Calculated properties

RPBE on r2SCAN geometries predicts that Mg on Hf's site in amorphous Hf41Si11N48 (mean over sites) (remark: not checked against measurements; a learned potential made the glass) has an E_f of the substitutional defect relative to bulk Mg and bulk Hf of 1.24 eV.
rev-vdW-DF2 gives the reaction Ni(EtCp)2* → Ni(EtCp)* + (EtCp)* on Al/Ni-terminated NiAl(110) precovered with 1.8 CH3CH(CH2)CH3 per nm² (1.64 nm² cell) (remark: this method missed its lab check on clean surfaces' barriers; DFT didn't follow the whole path; it binds differently on the clean surface; the clean surface's value is doubtful) a ΔΔE_TS (covered − clean, each vs. gas phase) of 0.07 eV.
PBEsol on HSE06 geometries predicts that the Mg–Ge complex (Mg(Al)–Ge(Al)) in wurtzite aluminum nitride (space group P6_3mc) (charge +1, spin 1/2, about Cs symmetry, nucleus: Mg with 4 N at 1.99 to 2.20 Å, part of the defect, 2.2 Å from the atom with the most spin) has a ²⁵Mg NQCC of 15.2 MHz and a local spin population from Voronoi analysis of 0.020 electrons.
transition-state theory on r2SCAN+rVV10 with PBEsol's prefactor predicts that one Cu adatom on pseudomorphic 2 ML Cu/Pt(111) (remark: not checked against measurements; it's partly embedded in the top layer; the slab's magnetism may be an artefact; the added element's arrangement is assumed) has a surface-diffusion hop rate per path, lowest-barrier direction, 25 °C of 2.1e+09 s⁻¹, a surface-diffusion hop rate per path, lowest-barrier direction, 100 °C of 1e+10 s⁻¹, a surface-diffusion hop rate per path, lowest-barrier direction, 250 °C of 5.9e+10 s⁻¹ and a surface-diffusion hop rate per path, lowest-barrier direction, 400 °C of 1.6e+11 s⁻¹.
DFT (LDA) predicts that rocksalt-structured Zn0.67Mg0.33O with substitutional Hf (4.17% of cation sites) and charge-compensating cation vacancies (4.17% of cation sites) (fully relaxed, single Zn28Mg16Hf2O48 SQS) (remark: the same calculation in HSE06 missed its lab check) has a calculated band gap Eg (counting any defect levels) of 2.05 eV.
HSE06 ΔSCF on r2SCAN geometries predicts that an In atom (neighbours O at 2.13, 2.13, 2.18, 2.26, 2.32 and 2.32 Å; nearest metal In at 3.17 Å; 3.32 Å from the defect) at an O vacancy (charge +2; the missing O was bonded to 4 In; nearest metals In at 2.1 Å, In at 2.3 Å, In at 2.6 Å, In at 2.7 Å and In at 3.3 Å) in In2O3 (amorphous) (remark: not checked against measurements; a learned potential made the glass; without the cell's charged background, about 0.2 eV higher per unit of positive charge) has a core-electron binding energy shift ΔCEBE of In 3d from the In mean in the defect-free film of 0.39 eV.
PBEsol on HSE06 geometries predicts that a Be dopant on a Zr site (Be(Zr)) in monoclinic zirconium oxide (space group P2_1/c) (charge -1, spin 1/2, about C1 symmetry, nucleus: Zr with 7 O at 2.05 to 2.21 Å, 2.2 Å from the atom with the most spin) (remark: this charge is never the stable one; the isotropic part lacks core polarization) has an axial hyperfine parameter b of ⁹¹Zr (defined by A∥ = a + 2b) of -0.87 MHz.
transition-state theory on HSE06-D3(BJ)//r2SCAN+rVV10 predicts that the reaction O-SiH2(SiH3)* + O3 → O-SiH(SiH3)(OOOH)* (oxidant's insertion; following O-H* + Si3H8 → O-SiH2(SiH3)* + SiH4; the grafted Si is bonded to one O of the surface) on α-cristobalite SiO2(101) with 4.9 single silanols per nm² (1.63 nm² cell) (remark: not checked against measurements; one determinant describes ozone poorly) has a log10 of the rate constant in s⁻¹ from the adsorbed state at 300 °C of 9.7 and a log10 of the rate constant in s⁻¹ from the adsorbed state at 400 °C of 10.0.